formula & case & theory & remark & result \\
\hline
adsorbed H atom on O-precovered Ru(10-15), O precoverage 13.3 × 10¹⁴ cm⁻² & in-plane cell area 1.35 nm² & rev-vdW-DF2 & this method missed its lab check on clean surfaces; the layer rearranges into a higher form than its reference, and a lower one may exist; the search may have missed a lower arrangement of the layer & formation energy relative to H$_{2}$(g) 0.29 eV; ΔΔE_ads vs. clean surface (positive = weaker binding) 0.94 eV \\
CCCCC_ads on molybdenum (110) & - & rev-vdW-DF2 & this method missed its lab check & energy of formation from CH$_{4}$(g) and H$_{2}$(g) 5.71 eV \\
F interstitial in amorphous InGaZnO$_{4}$ & fluoride site at q = -1, bond lengths F–Ga 1.99 Å and F–Zn 2.32 Å, E$_{F}$ at the CBM, referenced to ½F$_{2}$ & HSE06 & a learned potential made the glass; not checked against measurements; one site in one model & formation energy at charge -1 -3.24 eV \\